K2LaNb5O15 in P4/mbm (-1.2% biaxial strain in the (001) plane) was studied in BEEF-vdW, where its effective mass of electrons equals 0.76 mₑ. MgBe<sub>3</sub>Se<sub>4</sub> in P-43m, #215 (biaxially strained by +1.5% in the (001) plane) was studied in TASK, where its effective mass of electrons equals 0.41 mₑ. Within GGA-PBEsol, Hg<sub>2</sub>SiS<sub>4</sub> in I-42m, #121 is found to have an effective mass of electrons of 0.19 mₑ. Within r²SCAN, MgZn<sub>5</sub>Se<sub>2</sub>Te<sub>4</sub> in P3m1, #156 is found to have an effective mass of electrons of 0.15 mₑ. Within r²SCAN, AgIn4I5 in R-3m is found to have an effective mass of electrons of 0.41 mₑ. Within mTASK, Li9BiSb2 in Immm (-0.75% biaxial strain in the (001) plane) (remark: doubtful) is found to have an effective mass of electrons of 0.39 mₑ. chalcopyrite magnesium germanium phosphide (biaxially strained by +1% in the (001) plane) was studied in PBEsol+D3, where its effective mass of electrons equals 0.35 mₑ. Within r²SCAN, Y<sub>3</sub>GaO<sub>6</sub> in Cmc2<sub>1</sub>, #36 (ε_[100] = +1.6%, uniaxial) is found to have an effective mass of electrons of 0.48 mₑ. Within r²SCAN, ZnO (zinc oxide) (strained +1.5% in shear between [11-20] and [1-100]) is found to have an effective mass of electrons of 0.19 mₑ. Experiment gives unstrained ZnO (hexagonal (C6v), P63mc) an electron mass of 0.28 m_e (single crystal). Within GGA-PBEsol, rhombohedral Mg5SSeTe3 in No. 160 is found to have an effective mass of electrons of 0.20 mₑ. Within GGA-PBEsol, Cd4OS3 in Pmn21 (-1.5% uniaxial strain along [100]) is found to have an effective mass of electrons of 0.09 mₑ. chalcopyrite CuBS<sub>2</sub> was studied in GGA-PBEsol, where its effective mass of electrons equals 0.44 mₑ. AgAuGa<sub>2</sub>S<sub>4</sub> in P222<sub>1</sub>, #17 was studied in TASK, where its effective mass of electrons equals 0.19 mₑ. C<sub>7</sub>H<sub>3</sub>F<sub>2</sub>As in P2<sub>1</sub>/m, #11 was studied in AK13, where its effective mass of electrons equals 5.01 mₑ. Within r²SCAN, CsIO<sub>3</sub> (cesium iodate) in R3m, #160 (-2.4% (0001) biaxial strain, out-of-plane dimension fixed) (remark: doubtful: two programs disagree under PBEsol) is found to have an effective mass of electrons of 0.56 mₑ. Cs<sub>4</sub>RhO<sub>4</sub> in C2/m, #12 was studied in LDA (remark: doubtful: the gap is so narrow that the bands may be inverted), where its effective mass of electrons equals 2.97 mₑ. AgAlIBr<sub>3</sub> in P1, #1 was studied in GGA-PBEsol, where its effective mass of electrons equals 0.34 mₑ. C30H18 in P21/c (at 2 GPa) was studied in LDA, where its effective mass of electrons equals 1.82 mₑ. C20H8O2 in P21/c was studied in AK13 (remark: doubtful), where its effective mass of electrons equals 6.72 mₑ. ilmenite-type ZnSnO3 in R-3 (+1% uniaxial strain along [0001]) was studied in r²SCAN, where its effective mass of electrons equals 0.22 mₑ. Within MS1, monoclinic Sc4SSeTe4 in No. 8 (remark: doubtful) is found to have an effective mass of electrons of 0.56 mₑ. BaSr<sub>2</sub>Ti<sub>3</sub>O<sub>9</sub> in P-3m1, #164 was studied in mBJ, where its effective mass of electrons equals 0.78 mₑ. Within GGA-PBEsol, BaSi7P10 in P1 (-0.8% biaxial strain in the (001) plane) is found to have an effective mass of electrons of 0.32 mₑ. Within GGA-PBEsol, CdZn<sub>3</sub>SSe<sub>3</sub> in Cm, #8 is found to have an effective mass of electrons of 0.10 mₑ.